Computed values

| formula | case | method | lowest Wiberg bond order from Ce to the ligand's O | highest Wiberg bond order from Ce to the ligand's O | Ce-OH bond order (Wiberg) | smallest Ce–O(water) Wiberg bond index (WBI) | largest Ce–O(water) Wiberg bond index |
|---|---|---|---|---|---|---|---|
| aqueous [Ce(NO3)(OH)(H2O)6]⁺ ion | distorted tricapped trigonal prismatic, doublet, ligand bound by 2 O; ligand, in any protonation state: nitrate | ωB97M-V/SMD//B3LYP-D4 with no outer waters | 0.17 | 0.22 | 0.83 | 0.24 | 0.28 |